DFT results

Formula; Space group; Case; Theory; Remark; Result
Co2AgCu; R3m; (11-20) surface, 5.2 Å film; r²SCAN+rVV10; -; magnetization M 0.98 μB/atom
AuNi5Se8; #119; -; mTASK; -; electronic DOS in a window of about ±0.4 eV centered on the Fermi energy 0.555 states/eV per atom
TiSiC2; #156; -; DFT (PBEsol); without LO-TO splitting; top zone-centre optical mode 720 cm⁻¹
Sr2Ru3O8; #12; (110) surface plane, 16.2 Å thick film; DFT (PBEsol); doubtful; workfunction 3.71 eV
UAsS; #129; (100) surface plane, 5.7 Å thick film; r2SCAN meta-GGA; -; magnetization M 0.78 μB/atom
Li2AuSn2; #141; (001) surface plane, 19.6 Å thick film; DFT (PBEsol); -; workfunction 3.85 eV
Y2Hf2N3; C2/m; -; r²SCAN+SOC; -; electronic DOS in a window of about ±0.2 eV centered on the Fermi energy 0.306 states/eV per atom
orthorhombic perovskite YGaO3; -; germanium substitutional on oxygen (4-fold site), 1 in every 24 substituted; HSE06 hybrid DFT; -; substitution energy E_sub 9.87 eV
Ta6Mo6S11NSe12; -; sheet; optB86b-vdW; doubtful; workfunction 5.93 eV
LiAgSO4; #82; (100) surface plane, 7.6 Å thick film; HSE06 hybrid DFT; -; γ_surf 0.28 J/m²
IrRh; #59; (100) surface plane, 12.1 Å thick film; MS0; doubtful; electronic DOS in a window of about ±0.2 eV centered on the Fermi energy 1.265 states/eV per atom
InBiS; -; Se substituting for S in a sheet, 1 in 12; PBEsol+D3(BJ); doubtful: it includes the strain energy of another functional's geometry; substitution energy E_sub 0.34 eV
ZrTiAs; -; slab cut parallel to the (100) plane, ~8 Å thick, outermost Ti replaced by V; r2SCAN meta-GGA; doubtful; "electronic DOS in a window of about ±0.2 eV centered on the Fermi energy 0.624 states/eV per atom; near-E_F spin polarization 5.26 %; largest atomic spin magnetic moment 2.568 μB"
ordered Rb0.5Na0.5PbSb0.75As0.25; #8; -; DFT (PBEsol); -; "mean interatomic distance between arsenic and its 3 nearest neighbouring atoms 2.850 Å; mean interatomic distance between antimony and its 3 nearest neighbouring atoms 2.987 Å"
ScZrIrAg; #216; neutral antisite silver on the zirconium sublattice, 32-atom simulation cell, with respect to the elemental phases; r2SCAN meta-GGA; -; defect formation energy 0.62 eV
Ag2HgSnS3Te; #8; -; SG4; -; ΔE_f -0.15 eV/atom
Ti8In; #139; (001) surface plane, 3.9 Å thick film; SG4; -; workfunction 3.67 eV
NiCu2; #164; -; DFT (PBEsol); -; electronic DOS in a window of about ±0.4 eV centered on the Fermi energy 0.690 states/eV per atom
InRhBr6; #5; -; HSE06+D3; -; calculated E_g 3.06 eV
BaZn2Ga6; #123; neutral hydrogen interstitial, 36 atoms per supercell; HSE06 hybrid DFT; -; electronic DOS in a window of about ±0.4 eV centered on the Fermi energy 0.277 states/eV per atom
Hf3Ta2Ga3; #193; -; DFT (PBEsol); -; electronic DOS in a window of about ±0.4 eV centered on the Fermi energy 0.564 states/eV per atom
CoCu; #166; (11-20) surface plane, 3.7 Å thick film; HSE06 hybrid DFT; -; calculated E_g 0.00 eV
BaRuP; #129; -; BEEF-vdW; -; electronic DOS in a window of about ±0.4 eV centered on the Fermi energy 0.600 states/eV per atom
MoPt2Ag; #123; neutral antisite platinum on the molybdenum sublattice, 32-atom simulation cell, with respect to the elemental phases; r2SCAN meta-GGA; -; defect formation energy 0.56 eV